{"formula": "amorphous indium-zinc oxide (1:2 In:Zn)", "case": "O atom (bonded to 3 In and 1 Zn; to 3 In and 2 Zn without the defect; 2.86 Å from the defect) at an O vacancy holding one H (charge -1; as H on metal; the missing O was bonded to 3 In and 2 Zn; nearest metals In at 1.8 Å, Zn at 2.1 Å, In at 2.3 Å, In at 2.8 Å and Zn at 2.9 Å)", "xc": "HSE06 on r2SCAN geometries", "remark": "such values missed their lab check; a learned potential made the glass; it may ionize in a larger cell; metals trap two of the electrons, and in HSE06 such forms are almost never as stable as charge +1", "¹⁷O QCC (C_Q) [MHz]": 1.87}